| formula | symmetry | case | theory | remark | net spin moment [Bohr magnetons per atom] | experiment |
|---|---|---|---|---|---|---|
| Cu₂Ge₃O₈ | C2/m | - | LDA | not the ground state | 0.15 | - |
| TiFe₂Rh | - | slab cut parallel to the (110) plane, around 8 Å in thickness | r²SCAN | doubtful | 1.16 | - |
| L12 PtNi₃ | - | - | HSE06 | - | 0.71 | saturation moment per atom 0.38 μB (Cu3Au type (L1_2), ordered, annealed, ordered; extrapolated to 0 K) |
| IrCo₇Ni₂ | C2/m | (100) face, thickness t = 12.5 Å | PBEsol | - | 1.33 | - |
| EuFCl | P4/nmm | (100) face, thickness t = 6.0 Å | PBEsol | - | 2.33 | - |
| Co₃Ni₂Ag | P6̄m2 | (112̄0) face, thickness t = 7.6 Å | HSE06 | doubtful: the cells may be in different spin or electronic states, so their differences needn't come from the stated change | 1.27 | - |
| Mn₄Rh₄Co₃IrSi₄ | P4̄3m | - | r2SCAN+rVV10 | - | 1.25 | - |
| Rh4CoAl5 | P4/mmm | (101) surface, 11.6 Å film | HISS | - | 0.08 | - |
| NdNi₂Ge₂ | I4/mmm | - | HSE12 | - | 0.92 | - |
| Ni₂P₂O₇ (nickel diphosphate) | C2/m | (110) face, thickness t = 9.9 Å | PBEsol | not the ground state | 0.36 | - |
| Fe₃Ir₈ | C2/m | - | HSE06 | - | 0.97 | - |
| Mg₄Co | C2/c | (001) face, thickness t = 7.8 Å | rMS-RPBEl | - | 0.22 | - |
| CoPt₂ | Cmcm | (001) face, thickness t = 9.5 Å | optPBE-vdW | - | 0.84 | - |
| CoAl₃ | P3̄m1 | (101̄0) face, thickness t = 14.6 Å | HSE06 | - | 0.27 | - |
| CoAg₃Cu₂ | C2/m | - | HSE12 | - | 0.32 | - |
| Ce2CoNiN | P4/mmm | - | PBEsol | - | 0.20 | - |
| FeCr2S4 | C2/m | (010) surface, 4.7 Å film | r²SCAN | doubtful | 0.48 | - |
| Co₂Pd₂Ni₃ | R3m | (112̄0) face, thickness t = 3.9 Å | r²SCAN | - | 1.05 | - |
| MnRuBi₂P₂ | Pm | - | v2-sregTM | - | 0.53 | - |
| CoSi (cobalt monosilicide) | Pnma | (100) face, thickness t = 5.3 Å | PBEsol | - | 0.41 | - |
| FeIr₂ | C2/m | (100) face, thickness t = 4.7 Å | PBEsol | not the ground state | 0.83 | - |
| KVSe₂ | P6₃/mmc | (112̄0) face, thickness t = 3.5 Å | r²SCAN | - | 0.50 | - |
| BaTiNiAs₂ | - | slab cut parallel to the (100) plane, thickness of about 12 Å, with substitution of the outermost Ti by Ta | HISS | doubtful: the run may have ended in a false, metastable or unconverged electronic or spin state | 0.10 | - |
| TiCo₅ | Cmmm | (100) face, thickness t = 7.0 Å | optB88-vdW | doubtful | 1.03 | - |
| SrFeCoSi2 | I-4m2 | (100) surface, 5.9 Å film | PBEsol+SOC | - | 0.26 | - |
| UV₂O₆ | P3̄1m | (112̄0) face, thickness t = 4.9 Å | PBEsol | - | 0.05 | - |
| LiMnCl3 | R-3 | - | DD-RSH-CAM | - | 1.00 | - |
| RbTlLiMnH₆ | P3m1 | - | rev-vdW-DF2 | - | 0.20 | - |
| DyWB₄ | Pbam | - | HSE06 | - | 0.83 | - |
| KGdTe₂ | R3̄m | (112̄0) face, thickness t = 8.9 Å | PBEsol | - | 1.75 | - |
| Mn₂ZnC | R3̄m | (112̄0) face, thickness t = 4.2 Å | PBEsol | - | 1.21 | - |
| Ti₂Pt₃Zn | C2/m | (100) face, thickness t = 8.2 Å | r²SCAN | - | 0.10 | - |